Simulation summary

rutile SnO2 in P42/mnm, N on O's site, charge -1, no free-carrier scattering, 1e20 defects/cm³, averaged over directions | HSE06 (partly with r2SCAN force constants) + T-matrix and Boltzmann transport (remark: the same calculation in r2SCAN missed its lab check on dopants that give free carriers) | lattice thermal conductivity at 300 K with defect scattering from the mass difference only 47.7 W/mK
gas-phase dissociative electron attachment e⁻ + SnH(NMe2)2 → Sn(NMe2)2⁻ + H | PBE0-D3(BJ)//ωB97X-D3(BJ) (remark: not checked against measurements) | thermodynamic energy threshold E_thr at 0 K 0.68 eV
reaction Ru(C6H6)(chd)* → Ru(cyclo[CCHCHCHCHCH])(chd)* + H* on Ru(0001) precovered with 3.8 CO per nm², 1.59 nm² cell, chd: 1,3-cyclohexadiene | harmonic transition-state theory on optB88-vdW//rev-vdW-DF2 (remark: the same calculation in rev-vdW-DF2 missed its lab check on clean surfaces' barriers; any barrier to entering the layer is left out) | log10 of the reactive sticking coefficient at 300 °C, neglecting site blocking by the layer 0.0
cleavage of the Ge-H bond in Ge(GeH₃)₂F-H (Ge cluster model) by aqueous OH⁻, extra explicit waters: 3, etchant: 1 M, mechanism: associative | r2SCAN-D4/SMD//B3LYP-D4 (remark: this method missed its lab check; the change with temperature is unreliable; rough, as its top isn't a saddle; ωB97M-V's barriers for Ge and SiGe are far above those from measured etch rates) | log10(k_Eyring/s⁻¹) per bond at 80 °C with 1 mol/L etchant -1.5
amorphous Al₂O₃ film surface with an areal OH density of 7.2/nm², reaction O-H* + Ru(tmm)(CO)3 → O-Ru(CO)3(tmm·H)* (Ru(tmm)(CO)3 = tricarbonyl(trimethylenemethane)ruthenium) at a full inhibitor layer of acetylacetone (enol) (bound by Hacac + OH* → C5H7O2* + H2O; 3.6 per nm²), less one molecule per cell,, 1.11 nm² periodic slab, gas held at 10 Pa | transition-state theory on r2SCAN+rVV10 (remark: not checked against measurements; an unconfirmed saddle; one patch of a glass that a learned potential made; the product can fall back, so it assumes a further step that takes 1 s; the slab has a lower form; with estimated vibrations) | log₁₀ of the net reaction rate per surface site (s⁻¹) at 150 °C, side reactions ignored -19.0 | log₁₀ of the net reaction rate per surface site (s⁻¹) at 250 °C, side reactions ignored -18.1 | log₁₀ of the net reaction rate per surface site (s⁻¹) at 350 °C, side reactions ignored -17.5
non-crystalline InGaZnO₄, O atom (bonded to 1 In and 2 Ga; 3.27 Å from the defect) at an O vacancy holding one H (charge +1; as H on metal; the missing O was bonded to 3 In and 1 Zn; nearest metals Zn at 1.9 Å, In at 2.0 Å, In at 2.4 Å, In at 2.4 Å and Ga at 3.5 Å) | r²SCAN (remark: not checked against measurements; a learned potential made the glass; without the cell's charged background, about 0.2 eV higher per unit of positive charge; with the core hole its sign may differ) | O 1s binding energy shift in the initial-state approximation, relative to the O mean in the pristine film 0.03 eV | O 1s binding energy shift in the initial-state approximation, relative to the same atom without the defect -0.01 eV
non-crystalline Ga₂O₃, O atom (neighbours Ga at 1.85 Å (which has 4 O), Ga at 1.86 Å (4 O), Ga at 1.99 Å (4 O); 3.24 Å from the defect) at an O vacancy holding two H (charge +1; as one H on metal and a hydroxyl; the missing O was bonded to 3 Ga; nearest metals Ga at 1.9 Å, Ga at 1.9 Å, Ga at 2.5 Å, Ga at 3.3 Å and Ga at 3.5 Å) | HSE06 on r2SCAN geometries (remark: not checked against measurements; a learned potential made the glass; this form is never the stable one in HSE06) | isotropic component of the ¹⁷O hyperfine tensor -152 MHz | ¹⁷O hyperfine coupling A_xx (smallest-magnitude principal value) -140 MHz | ¹⁷O hyperfine principal value (intermediate in magnitude) -140 MHz | ¹⁷O hyperfine principal value (largest in magnitude) -175 MHz
elementary step CH₃CH(CH₃)NCHCHNC(CH₂)CH₃* → CH₃CH(CH₃)NCHCNC(CH₂)CH₃* + H* on the Ni-terminated (100) surface of δ-Ni₂Si (axes b < a < c) | optB88-vdW//rev-vdW-DF2 (remark: not checked against measurements) | energy change of the surface reaction, each species adsorbed on its own 0.20 eV
zinc-blende boron phosphide, Ti at the B position (Ti(B)) | r2SCAN with HSE06 band edges + a polaron self-interaction correction (remark: less sure for a partly filled d or f shell; this method missed its lab check) | ε(+1/0) − E_v 1.28 eV | E_c − ε(+1/0) 0.68 eV
a 4-atom Ir cluster on α-cristobalite SiO2(101) with 4.9 Cl per nm² | r2SCAN+rVV10 (remark: this method missed its lab check; reactions weren't searched for, so a lower one may exist) | energy of the configuration with broken surface bonds relative to the lowest-energy intact one -4.23 eV
gaseous CuCl(vtms)⁺, doublet, rearranged, cation of: chloro(vinyltrimethylsilane)copper | ωB97X-D3(BJ) | stockholder (Hirshfeld) charge on Cu 0.61 e | stockholder (Hirshfeld) charge on Cl -0.19 e | Cu Hirshfeld spin population 0.47 | Cl Hirshfeld spin population 0.33
gaseous Zr(OMe)4(OH2), name: aquatetramethoxozirconium | ωB97M-V without VV10//ωB97X-D3(BJ) | magnitude of the dipole moment 0.99 D
aqueous CH2O2, singlet, protonated at carboxyl O; ligand, in any protonation state: formate | B3LYP-D4/C-PCM with no outer waters | bond distance d(O–H) for the H with the most positive atomic charge 0.979 angstrom | zero-point energy 87.2 kJ mol⁻¹
3C-silicon carbide, interstitial B (Bᵢ), q = +1, defect density 1×10²⁰ cm⁻³, without phonon-carrier scattering | r2SCAN + T-matrix and Boltzmann transport (remark: this method missed its lab check on dopants that give free carriers; the defect's scattering is probably a little low) | average phonon-defect relaxation rate 1/τ at 2 THz, force-constant change only 0.077 ns⁻¹ | average phonon-defect relaxation rate 1/τ at 3 THz, force-constant change only 0.45 ns⁻¹ | average phonon-defect relaxation rate 1/τ at 4 THz, force-constant change only 1.7 ns⁻¹ | average phonon-defect relaxation rate 1/τ at 6 THz, force-constant change only 19 ns⁻¹ | average phonon-defect relaxation rate 1/τ at 8 THz, force-constant change only 110 ns⁻¹ | average phonon-defect relaxation rate 1/τ at 12 THz, force-constant change only 99 ns⁻¹
Se + Xe system (two neutral atoms in free space), lowest-lying state found, taken as positive with the positive pole at Xe | scalar-relativistic r2SCAN | electric dipole moment μ(r = 0.3 Å) -3.15 D | electric dipole moment μ(r = 0.35 Å) 1.06 D | electric dipole moment μ(r = 0.4 Å) -1.64 D | electric dipole moment μ(r = 0.45 Å) -2.33 D | electric dipole moment μ(r = 0.5 Å) -0.24 D | electric dipole moment μ(r = 0.6 Å) -0.01 D
clean (110) facet of W, H2 adsorbed on a full inhibitor layer of 3-hexyne (bound by hexyne → C6H9* + ½ H2; 3.4 per nm²), cell footprint 1.48 nm² | r2SCAN+rVV10 (remark: this method missed its lab check on layers' densities and losses) | adsorption energy of the intact molecule, negative when bound -0.45 eV
a-In–Ga–Zn–O with cation ratio In:Ga:Zn = 2:1:1, O atom (bonded to 1 In and 2 Ga; 2.78 Å from the defect) at an O vacancy (charge +2; the missing O was bonded to 3 In; nearest metals In at 2.2 Å, In at 2.5 Å, Ga at 2.7 Å, Zn at 2.7 Å and Zn at 2.8 Å) | r²SCAN (remark: such values missed their lab check; a learned potential made the glass; includes a lasting rearrangement of the glass) | ¹⁷O NMR quadrupolar coupling parameter C_Q 5.25 MHz | EFG asymmetry parameter η 0.87
clean (0001) facet of Co, MoCl5 adsorbed on a full inhibitor layer of 3-hexyne (bound by hexyne → C6H9* + ½ H2; 3.4 per nm²), cell footprint 1.47 nm² | r2SCAN+rVV10 (remark: not checked against measurements; the adsorbed precursor is ionized, so this holds only at about one per cell) | adsorption energy of the intact molecule, negative when bound -1.82 eV
Ta (tantalum) in Im3̄m, (210) facet, unreconstructed (110) vicinal | PBEsol (remark: not checked against measurements) | surface energy per unit area 2.80 J/m2; vs experiment: Ta (bcc, Im-3m): mean surface energy = 2.9 J/m² (value for 0 K)
the gas-phase dissociation C6H5Cl⁻ (much stretched) → Ph⁻ + Cl, parent molecule: chlorobenzene | ωB97M-V//ωB97X-D3(BJ) (remark: not checked against measurements; the ion is at best metastable) | ΔE_diss(0 K) 2.73 eV
Ta at the Σ5 (001) twist grain boundary in bcc Mo, solute coverage of one atom per 0.99 nm² | r²SCAN (remark: this method missed its lab check) | impurity segregation energy from substitutional solution in bulk molybdenum, energetically most favourable site (negative if bound) -0.06 eV
Si(001)-(2×1) surface terminated with hydrogen except at the reaction site, band of the rock of GeH3 bonded to Ge (2 modes per cell) at the reacting site after the step GeH4(g) → GeH3* + H* (at the two atoms of one dimer (bare Ge and bare Ge)), cell covering 2.4 square nanometres | rev-vdW-DF2 (remark: the product may have lower forms) | intensity-weighted harmonic frequency ΣI_iω_i/ΣI_i 439 cm^-1
amorphous Si3N4 with 4.3 NH2 and 4.3 NH per nm², triethylaluminium adsorbed, 1.16 nm² cell | HSE06-D3(BJ)//r2SCAN+rVV10 (remark: not checked against measurements; one patch of a glass that a learned potential made; the slab has a lower form) | adsorption energy of the intact molecule, negative when bound -1.95 eV
RuAl (ruthenium aluminide) in Pm3̄m, substrate-free layer, 0.63 nm thick, parallel to the (110) plane, slab of 3 atomic layers, ordered H adlayer (7.9 atoms/nm²) on the top surface, 300 K, transport along [001] | RPBE on rescaled r2SCAN geometries (remark: not checked against measurements; functionals differ widely on its moments) | G_ball/W (ΔE_F = -0.2 eV) 9.01 G₀/nm | G_ball/W (ΔE_F = -0.1 eV) 7.42 G₀/nm | G_ball/W (ΔE_F = +0.1 eV) 8.83 G₀/nm | G_ball/W (ΔE_F = +0.2 eV) 8.33 G₀/nm